DFT results

2H-NbS2, freestanding sheet, 4 monolayers | PBE+D3(BJ) | average nearest-neighbor distance 2.466 angstrom | height difference Δz between the highest and lowest atoms 21.10 angstrom | mean interlayer spacing ⟨d⟩ 5.987 angstrom